{"compound": "SrMg₂Cd₄", "space_group": "I4/mmm", "method": "r²SCAN", "g(EF) [per eV per atom]": 0.27}
{"compound": "Hf5BN4", "space_group": "I4/m", "method": "r²SCAN", "g(EF) [per eV per atom]": 0.23}
{"compound": "WMo3", "space_group": "Immm", "method": "r²SCAN", "g(EF) [per eV per atom]": 0.50}
{"compound": "Mg₃RhAg₂", "space_group": "P3̄m1", "method": "r²SCAN", "g(EF) [per eV per atom]": 0.29}
{"compound": "Sc3PdAl3Sn2", "space_group": "P-62m", "method": "r²SCAN", "g(EF) [per eV per atom]": 0.45}
{"compound": "Ba₃Mg₇Sn₄", "space_group": "C2/m", "method": "r²SCAN", "g(EF) [per eV per atom]": 0.33}
{"compound": "Ti₅TaRh₆", "space_group": "Immm", "method": "r²SCAN", "g(EF) [per eV per atom]": 0.54}
{"compound": "Mn₃Ni₄Zn", "space_group": "R3̄m", "method": "r²SCAN", "g(EF) [per eV per atom]": 0.35}
{"compound": "Hf₄Co₃Ru", "space_group": "I4/mmm", "method": "r²SCAN", "g(EF) [per eV per atom]": 0.43}
{"compound": "SnMoO₂", "space_group": "P2/c", "method": "r2SCAN+U+rVV10", "g(EF) [per eV per atom]": 0.12}
{"compound": "Ti₃Te", "space_group": "I4̄", "method": "r²SCAN", "g(EF) [per eV per atom]": 0.70}
{"compound": "TiV₄Cr", "space_group": "P4/mmm", "method": "r²SCAN", "g(EF) [per eV per atom]": 0.99}
{"compound": "Mg₈Sn₂Bi", "space_group": "C2/m", "method": "r²SCAN", "g(EF) [per eV per atom]": 0.29}
{"compound": "Rb₂Pa₂UTe₆", "space_group": "C2/m", "method": "r2SCAN+rVV10", "g(EF) [per eV per atom]": 0.41}
{"compound": "W₄SiB", "space_group": "P4/mcc", "method": "r²SCAN", "g(EF) [per eV per atom]": 0.48}
{"compound": "La₂Pt₄SbAs₃", "space_group": "P4̄m2", "method": "r²SCAN", "g(EF) [per eV per atom]": 0.29}
{"compound": "Sc₄GaSiO", "space_group": "Cmcm", "method": "r²SCAN", "g(EF) [per eV per atom]": 0.58}
{"compound": "La₃Fe₂Si₄", "space_group": "C2/m", "method": "r²SCAN", "g(EF) [per eV per atom]": 0.42}
{"compound": "Au5InSb2", "space_group": "P21/m", "method": "r²SCAN", "g(EF) [per eV per atom]": 0.29}
{"compound": "NbW₅", "space_group": "Cmmm", "method": "r²SCAN", "g(EF) [per eV per atom]": 0.35}
{"compound": "Y3Rh2Sn4", "space_group": "C2/m", "method": "r²SCAN", "g(EF) [per eV per atom]": 0.54}
{"compound": "Cu2SbTe2", "space_group": "P63/mmc", "method": "r2SCAN+rVV10", "g(EF) [per eV per atom]": 0.43}
{"compound": "MgRu₆As₄", "space_group": "P6̄m2", "method": "r²SCAN", "g(EF) [per eV per atom]": 0.43}
{"compound": "MgFeRh₄Ga₂", "space_group": "P4/mmm", "method": "r²SCAN", "g(EF) [per eV per atom]": 0.15}